Computed values

compound, space group, system, theory, remark, result
TaSn2PtSe8, Pm, "two-dimensional crystal, 1 ML", r²SCAN+D3(BJ), -, mean distance to the nearest neighbour 2.587 Å; height between the outermost atoms 3.255 Å; lattice constant a 3.709 Å; lattice constant b 13.08 Å
SrCa3Zn, Cm, "(010) facet, 8.2 Å thick film", HSE06, -, density of states within about 0.2 eV of the Fermi level 1.020 states/eV per atom
GaAlS3, -, two-dimensional crystal, LDA, -, ionization potential 6.74 eV
YTi2Co3, P4/mmm, -, r²SCAN, -, lattice constant a 2.980 Å; lattice constant c 9.817 Å; density 6.884 g/cm³; mean distance to the nearest neighbour 2.566 Å; shortest distance between two atoms 2.454 Å
HfCuAl2, P4/mmm, "neutral copper-site vacancy, 32-site supercell, all Δμ = 0 relative to the elemental phases", r²SCAN, -, formation energy 1.81 eV
Hf2TlC, P6_3/mmc, "(10-10) facet, 14.3 Å thick film", PBEsol, -, surface energy 2.50 J/m²
Zr2Rh3Si, R-3m, "substitutional arsenic on the silicon site, 1 out of 4", PBEsol, -, density of states within about 0.4 eV of the Fermi level 0.722 states/eV per atom
Ba6O5F, C2/m, -, vdW-DF3-opt2, -, density of states within about 0.4 eV of the Fermi level 0.186 states/eV per atom
WPt5Zn4, P4/mmm, -, PET-OMat-S (machine-learned potential), -, elastic constant C44 79.00 GPa; Poisson's ratio (Hill average) 0.332; longitudinal speed of sound in a polycrystal 4.171 km/s; transverse speed of sound in a polycrystal 2.091 km/s; elastic Debye temperature 284.1 K
La8PdSn2, C2/m, "(001) facet, 19.3 Å thick film", SG4, -, computed band gap 0.00 eV
Mn5Ge, Cmmm, -, MACE-MPA-0 (machine-learned potential), doubtful: it relaxed to a cell whose proportions differ from the given one's by over 8%; without LO-TO splitting, highest zone-center phonon frequency 228 cm⁻¹
LiFeO3, Pnna, "(100) facet, 7.1 Å thick film", r²SCAN+rVV10, not the ground state, net magnetic moment 0.60 μB per atom
La2RuN3, Immm, -, HSEsol, -, density of states within about 0.4 eV of the Fermi level 0.474 states/eV per atom
Hf2ZrC2, R-3m, -, HSE06, -, density of states within about 0.4 eV of the Fermi level 0.383 states/eV per atom
CuZnRhO4, Imma, -, optPBE-vdW, -, density of states within about 0.4 eV of the Fermi level 0.652 states/eV per atom
HfCrP, -, "thin (001)-oriented layer, about 8 Å thick, with niobium in place of the outermost hafnium", LDA, -, density of states within about 0.2 eV of the Fermi level 0.906 states/eV per atom; largest spin moment on one atom 0.000 μB